Computed values

We ran HSE06 on a neutral arsenic monovacancy (VAs) (site 3 of 5) in monoclinic ordered Ga₀.₂₅Al₀.₇₅As₀.₆₂₅Sb₀.₃₇₅ in Cm (32-atom cell, from the pure elements) (remark: doubtful: it includes the strain energy of another functional's geometry) and found that its formation energy is 4.1 eV.

We ran r²SCAN on a neutral sulfur self-interstitial (Sᵢ) in triclinic SrAg₂SnS₃Se in P1 (32-atom cell, from the pure elements) and found that its formation energy is 1.0 eV.